DFT results

When the recoil ejection of WH from the surface of initially clean W(110) with 21.2 H atoms added per nm² (whole WH group kicked away from the surface along its normal, ligands shared with neighbours included, 10 W-W, 3 W-H and 1 H-W surface bonds, W 1.21 Å below the topmost atom, 0.85 nm² slab cell at 0 K) is calculated with r²SCAN+rVV10 on r²SCAN geometries (remark: the same calculation in r2SCAN missed its lab check on differences between elements' cohesive energies), the frozen-atom removal energy (to take neutral WH far away with every atom frozen) is 11.87 eV.
We ran DFT (r2SCAN) on the recoil ejection of Cl from the surface of TiN(100) with each replaced N exchanged for 3 Cl, 2.8 per nm², starting from the bare surface (Cl recoil perpendicular to and away from the surface, site 1.02 Å below the outermost atom, 3 Cl–Ti surface bonds, cell area 0.71 nm², 0 K) (remark: not checked against measurements) and found that its frozen-atom removal energy (to take neutral Cl far away with every atom frozen) is 4.85 eV.